DFT results

| formula | symmetry | system | theory | remark | result |
|---|---|---|---|---|---|
| GaSb (gallium(III) antimonide) | Fm3̄m, No. 225 | - | PBEsol | - | density of states within about 0.2 eV of the Fermi level 0.554 states/eV per atom; mean Fermi velocity 11.68 10⁵ m/s; energy relative to the P4/mmm structure -85.60 meV/atom |
| Ti4NbC2N3 | R3m | - | TPSS | - | density of states within about 0.2 eV of the Fermi level 0.387 states/eV per atom |
| N1 Na2 P1 Pb1 | P4/mmm, No. 123 | - | LDA (VWN) | - | density of states within about 0.2 eV of the Fermi level 1.063 states/eV per atom |
| lutetium indium nitride (LuInN₂) | P4/mmm, No. 123 | - | WC | doubtful | density of states within about 0.2 eV of the Fermi level 0.011 states/eV per atom |
| B2 cobalt monoaluminide | - | - | r2SCAN | - | density of states within about 0.2 eV of the Fermi level 0.379 states/eV per atom; mean Fermi velocity 3.153 10⁵ m/s |
| intermetallic Au₃Cu₃Sn₂ | P6̄m2, No. 187 | - | PBEsol | - | density of states within about 0.2 eV of the Fermi level 0.275 states/eV per atom |
| fcc calcium metal | Fm3̄m, No. 225 | - | WC | - | density of states within about 0.2 eV of the Fermi level 1.296 states/eV per atom; mean Fermi velocity 3.709 10⁵ m/s |
| BaMnSn2 | I4/mmm | - | r2SCAN | - | density of states within about 0.2 eV of the Fermi level 0.706 states/eV per atom; largest spin moment on one atom 3.850 μB |
| intermetallic TiCoCuAl | P4mm, No. 99 | +0.8% biaxial strain in the (001) plane | PBEsol | - | density of states within about 0.2 eV of the Fermi level 0.717 states/eV per atom; mean Fermi velocity 2.971 10⁵ m/s; energy relative to the unstrained cell 0.845 meV/atom; mean in-plane stress, positive in tension 1.510 GPa |
| NbOTe | Cmmm | on the lattice of NbOSe | PBE | - | density of states within about 0.2 eV of the Fermi level 0.524 states/eV per atom |
| Ge1 O6 Pb1 Sr2 | P4/mmm, No. 123 | - | revPBE | doubtful | density of states within about 0.2 eV of the Fermi level 0.074 states/eV per atom |
| MoVS4 | P-6m2 | +1.5% biaxial strain in the (0001) plane, other dimensions held | rev-vdW-DF2 | - | density of states within about 0.2 eV of the Fermi level 0.316 states/eV per atom; spin polarisation near the Fermi level -43.62 %; largest spin moment on one atom 0.720 μB |
| C1 Cr1 N1 W1 | I4̄m2, No. 119 | at 6 GPa | PBEsol | - | density of states within about 0.2 eV of the Fermi level 0.635 states/eV per atom; spin polarisation near the Fermi level 19.97 %; largest spin moment on one atom 1.683 μB |
| copper lead tin sulfide (Cu₂PbSnS₅) | P3m1, No. 156 | - | LDA | - | density of states within about 0.2 eV of the Fermi level 0.632 states/eV per atom |
| indium aluminum germanide (InAlGe) | P6₃/mmc, No. 194 | - | PBE | doubtful: it relaxed to a cell whose proportions differ from the given one's by over 8% | density of states within about 0.2 eV of the Fermi level 0.372 states/eV per atom |
| bismuth iron sulfide (BiFeS₃) | R3m, No. 160 | - | revPBE | - | density of states within about 0.2 eV of the Fermi level 0.681 states/eV per atom; spin polarisation near the Fermi level -56.04 %; largest spin moment on one atom 2.510 μB |
| intermetallic Co₃Cu | P3̄m1, No. 164 | - | PBEsol | - | density of states within about 0.2 eV of the Fermi level 0.771 states/eV per atom; spin polarisation near the Fermi level -57.07 %; largest spin moment on one atom 1.565 μB |
| Li3Sn2Bi2 | C2/m | - | vdW-DF | - | density of states within about 0.2 eV of the Fermi level 0.408 states/eV per atom |
| Ga4 P1 Sb3 | P4̄3m, No. 215 | - | PBEsol | doubtful | density of states within about 0.2 eV of the Fermi level 0.019 states/eV per atom |
| Mo1 S1 Ta1 Te3 | P3m1, No. 156 | -3.6% uniaxial strain along [1-100] | LDA | - | density of states within about 0.2 eV of the Fermi level 0.607 states/eV per atom |
| hafnium tantalum niobium carbide (HfTa₂NbC₄) | Cmmm, No. 65 | +3% uniaxial strain along [100], other dimensions held | LDA | - | density of states within about 0.2 eV of the Fermi level 0.316 states/eV per atom |
| rock-salt LaSb | Fm-3m | at 1 GPa | AM05 | doubtful | density of states within about 0.2 eV of the Fermi level 0.162 states/eV per atom |
| magnesium manganese oxide (MgMnO₂) | P4/mmm, No. 123 | - | PBEsol | not the ground state | density of states within about 0.2 eV of the Fermi level 0.276 states/eV per atom; mean Fermi velocity 3.355 10⁵ m/s; spin polarisation near the Fermi level -39.72 %; largest spin moment on one atom 2.841 μB |
| intermetallic CoAgCu₂ | P4/mmm, No. 123 | at 5 GPa | PBE | - | density of states within about 0.2 eV of the Fermi level 0.796 states/eV per atom; spin polarisation near the Fermi level -67.06 %; largest spin moment on one atom 1.600 μB |